CoZrGe (Pnma)
functional: HSE06
calculated band gap E_g: 0.00 eV

ordered Hf0.75Zr0.25O2 (P-4m2), -3% biaxial strain parallel to (110), zero out-of-plane strain
functional: PBEsol
calculated band gap E_g: 4.11 eV